We ran vdW-DF3-opt2 on neutral H_i in hexagonal Zr4C3P (P6_3/mmc) (48-atom supercell, elemental reference states) (remark: doubtful: it includes the strain energy of another functional's geometry) and found that its formation enthalpy is 0.67 eV.
We ran LDA on the (100) tetragonal Ti2Co2Cu surface (P4/mbm) (film thickness 10.0 Å) and found that its vacuum work function is 3.70 eV.
When the (001) orthorhombic La3PSe2 surface (Immm) (film thickness 19.2 Å) is calculated with HSEsol, the calculated band-gap energy is 0.00 eV.
When Se substituting for Cl (4-fold site) in MgH2OCl2 (Pnma) (12.5% Se) is calculated with LDA+SOC (remark: doubtful: the moment doesn't fit the electron count, so bands are partly filled on this k-mesh), the total spin moment ms of the cell is 0.663 Bohr magnetons, the maximum local spin moment is 0.345 Bohr magnetons and the max. abs. orbital moment on a single atom is 0.058 Bohr magnetons.